a-In–Ga–Zn–O with cation ratio In:Ga:Zn = 1:4:1, Zn atom (neighbours O at 1.91, 1.96 and 2.04 Å; H at 1.72 Å; nearest metal Zn at 2.76 Å; 1.72 Å from the defect) at an O vacancy holding two H (charge 0; as two H on metals; the missing O was bonded to 1 In, 1 Ga and 2 Zn; nearest metals Zn at 1.9 Å, Zn at 2.0 Å, In at 2.2 Å, Ga at 2.3 Å and Ga at 3.6 Å) by HSE06 ΔSCF on r2SCAN geometries (remark: not checked against measurements; a learned potential made the glass; includes a lasting rearrangement of the glass) => core-level Zn 2p binding-energy shift (relative to its element's mean in the defect-free film) 0.54 eV
a-InZnO (In:Zn = 2:1), Zn atom (with a share of the trapped electrons; neighbours O at 2.01, 2.04 and 2.09 Å; nearest metal In at 2.84 Å; 1.75 Å from the defect) at an O vacancy holding one H (charge -1; as H on metal; the missing O was bonded to 2 In and 2 Zn; nearest metals Zn at 1.8 Å, In at 1.8 Å, Zn at 2.3 Å, In at 2.3 Å and Zn at 3.3 Å) by HSE06 ΔSCF on r2SCAN geometries (remark: not checked against measurements; a learned potential made the glass; the structure isn't a minimum in HSE06; it may ionize in a larger cell; metals trap two of the electrons, and in HSE06 such forms are almost never as stable as charge +1; without the cell's charged background, about 0.2 eV higher per unit of positive charge) => core-level Zn 2p binding-energy shift (relative to its element's mean in the defect-free film) -0.22 eV
amorphous Ga-Zn oxide (Ga:Zn = 1:2), Zn atom (neighbours O at 1.96, 2.03, 2.09, 2.19 and 2.42 Å; nearest metal Zn at 2.79 Å), defect-free, quenched sample 7 by LAK ΔSCF on r2SCAN geometries (remark: not checked against measurements; a learned potential made the glass) => core-level Zn 2p binding-energy shift (relative to its element's mean in the defect-free film) 0.32 eV
amorphous InGaZnO4 of low density (5.53 g/cm³), Zn atom (neighbours O at 1.94, 1.97, 1.99 and 2.10 Å; nearest metal Zn at 2.93 Å; 3.66 Å from the defect) at interstitial H (charge +1; as a hydroxyl; nearest metals Ga at 2.3 Å, Zn at 2.3 Å, Zn at 2.7 Å, Ga at 2.8 Å and In at 3.0 Å) by r2SCAN ΔSCF (remark: not checked against measurements; a learned potential made the glass; without the cell's charged background, about 0.2 eV higher per unit of positive charge) => core-level Zn 2p binding-energy shift (relative to its element's mean in the defect-free film) 0.53 eV
a-GaZnO (Ga:Zn = 1:1), Zn atom (with a share of the trapped electrons; neighbours O at 1.94, 1.94 and 2.03 Å; nearest metal Ga at 2.36 Å; 5.75 Å from the defect) at interstitial H (charge -1; as a hydroxyl; nearest metals Ga at 2.4 Å, Zn at 2.5 Å, Zn at 2.5 Å, Ga at 2.8 Å and Ga at 3.0 Å) by r2SCAN ΔSCF (remark: not checked against measurements; a learned potential made the glass; metals trap two of the electrons; without the cell's charged background, about 0.2 eV higher per unit of positive charge) => core-level Zn 2p binding-energy shift (relative to its element's mean in the defect-free film) -0.65 eV
a-InZnO (In:Zn = 1:5), Zn atom (with a share of the trapped electrons; neighbours O at 1.95 and 2.00 Å; nearest metal Zn at 2.37 Å; 4.43 Å from the defect) at interstitial H (charge -1; as a hydroxyl; nearest metals Zn at 2.4 Å, Zn at 2.5 Å, Zn at 2.7 Å, Zn at 2.8 Å and Zn at 2.8 Å) by HSE06 ΔSCF on r2SCAN geometries (remark: not checked against measurements; a learned potential made the glass; it may ionize in a larger cell; metals trap two of the electrons, and in HSE06 such forms are almost never as stable as charge +1; without the cell's charged background, about 0.2 eV higher per unit of positive charge) => core-level Zn 2p binding-energy shift (relative to its element's mean in the defect-free film) 0.19 eV
bilayer of a-SiO$_2$ on top of a-InGaZnO$_4$, Zn atom (bonded to 4 O at 1.92 to 2.19 Å; 3.3 Å from the defect's centre; 6.2 Å into the amorphous InGaZnO4 from the interface) at an O vacancy with added 2 H (charge +4; 6.0 Å into the amorphous InGaZnO4 from the interface) in a stack by HSE06 ΔSCF (remark: atoms' shifts narrowly missed their lab check; one small model of the interface; includes a wider rearrangement of the stack; an unsure alignment; the passivant doesn't stay bonded at the defect) => core-level Zn 2p binding-energy shift (relative to the same atom without the defect) 1.17 eV
zinc-blende ZnSe [F-43m], Ge on Zn's site, charge +2, atom: Zn with 4 Se at 2.42 to 2.57 Å, 4.1 Å from the defect by r2SCAN ΔSCF (remark: such values missed their lab check, which had only other elements) => core-level Zn 2p binding-energy shift (relative to the perfect crystal) 0.75 eV, initial-state part of the Zn 2p shift (relative to the perfect crystal) 0.76 eV, final-state (screening) part of the Zn 2p shift (relative to the perfect crystal) -0.01 eV